First-principles data

## Hf$_{5}$Mn$_{4}$Ru (P4/mmm)
MACE-MPA-0 (machine-learned potential) results
bulk modulus: 140 GPa

## Sr$_{2}$Rh$_{4}$NiP$_{3}$ (P$\bar{4}$m2), (100)-plane biaxial strain: +1%
GGA-PBEsol results
mean density of states in a window of roughly ±0.2 eV centred on E$_{F}$: 0.748 states/eV per atom
electron spin polarization in an energy window around E$_{F}$: -0.12 %
highest spin magnetic moment among all atomic sites: 0.272 μB
E(ε) − E(0): 1.898 meV/atom
average of the two in-plane principal stresses (tension taken as positive): 1.850 GPa

## Y$_{2}$Ag$_{2}$MgGa$_{2}$ (P$\bar{1}$), ordered P$\bar{1}$ structure
r²SCAN results
D$_{calc}$: 6.320 g/cm³
mean nearest-neighbour distance: 2.805 Å
a-axis lattice constant: 5.690 Å
lattice constant b: 7.099 Å
unit-cell parameter c: 8.221 Å

## Ti$_{2}$CuAl$_{3}$ (P6$_{3}$/mmc), under +3.6% shear between [11$\bar{2}$0] and [0001]
HSE results
calculated energy gap: 0.00 eV

## Ti$_{4}$GaSn (P$\bar{6}$m2)
GGA-PBEsol results
ΔE$_{f}$: -0.41 eV atom⁻¹

## CaNb2O6 (P4/mmm)
HSE results
calculated direct gap E$_{g}$,dir: 3.573 eV

## LaAu$_{4}$Pb$_{3}$ (P4/mmm)
GGA-PBEsol results
bulk modulus: 68 GPa

## Ni$_{5}$Si (Cmmm), (001)-plane biaxial strain: +1.6%
OFR2 results
mean density of states in a window of roughly ±0.2 eV centred on E$_{F}$: 0.998 states/eV per atom
electron spin polarization in an energy window around E$_{F}$: -40.01 %
highest spin magnetic moment among all atomic sites: 0.290 μB